compound; space group; system; functional; remark; spin density integrated over the atom's Voronoi cell [electrons]
Si-I; -; complex formed by an antimony substitutional and interstitial nitrogen, charge +1, spin 1/2, about Cs symmetry, nucleus: Si with 4 Si at 2.34 to 2.36 Å, 5.7 Å from the atom with the most spin, mean of 2 alike; DD-PBE0 on HSE06 geometries; sensitive to the k-mesh; 0.012
4H-SiC; P63mc; B on C's site next to interstitial O, 4H polytype, charge 0, spin 1/2, on the hexagonal site of C, about Cs symmetry, nucleus: Si with 1 O at 1.85 Å, 3 C at 1.86 to 1.91 Å and 1 B at 2.09 Å, 2.09 Å from the atom with the most spin; PBEsol on HSE06 geometries; this charge is never the stable one; 0.131
m-HfO2; -; complex formed by aluminum on the hafnium site and interstitial hydrogen, charge +1, spin 1/2, about C1 symmetry, nucleus: O with 3 Hf at 2.05 to 2.15 Å, 2.61 Å from the atom with the most spin; r2SCAN on HSE06 geometries; a lower, rearranged state exists; 0.104
beta-Si3N4; -; complex formed by phosphorus on the silicon site and interstitial hydrogen, charge -1, spin 1/2, about C1 symmetry, nucleus: Si with 4 N at 1.73 to 1.75 Å, 2.91 Å from the atom with the most spin; r2SCAN on HSE06 geometries; this charge is never the stable one; 0.016